Calculated properties

* BiSbTe3 in P2/m: r2SCAN+rVV10 volume per atom 34.0 Å³/atom
* As$_4$Ca$_5$Cu$_2$Ga$_2$S$_2$ in R$\bar{3}$m, no. 166: HSE06 hybrid DFT computed minimum direct energy gap 0.49 eV
* O$_3$PbTc in I4/mcm, no. 140: HSE06 hybrid DFT computed band gap E$_g$ 2.47 eV
* Sr3Lu4O9 in R3, (01-15) surface: r2SCAN meta-GGA surface energy per unit area 1.26 J m-2